{"formula": "amorphous In-Ga-Zn-O (In:Ga:Zn = 1:1:2)", "case": "In atom (bonded to 6 O at 2.11 to 2.32 Å), defect-free, melt-quenched sample 7", "xc": "r²SCAN with semicore states", "remark": "such values missed their lab check, which had only other elements; a learned potential made the glass", "quadrupole coupling C_Q of ¹¹⁵In [MHz]": 208}
{"formula": "monoclinic Ga2O3", "case": "pair made of a substitutional Zr impurity at the Ga site and a substitutional Ca impurity at the Ga site, charge +1, spin 1/2, on the Ga site with 6 O at a mean 2.00 Å and the Ga site with 6 O at a mean 2.00 Å, about C1 symmetry, nucleus: O with 2 Ga at 1.91 to 2.07 Å and 1 Ca at 2.29 Å, with the most spin", "xc": "DFT-HSE06", "isotropic ¹⁷O hyperfine coupling a [MHz]": -55.0, "axial ¹⁷O hyperfine coupling b (A∥ = a + 2b) [MHz]": -125, "quadrupole coupling eQVzz/h of ¹⁷O [MHz]": -14.1, "field-gradient asymmetry η": 0.59, "net spin on the atom (in its Voronoi cell) [electrons]": 0.845, "net s spin on the atom (in its PAW sphere) [electrons]": 0.013}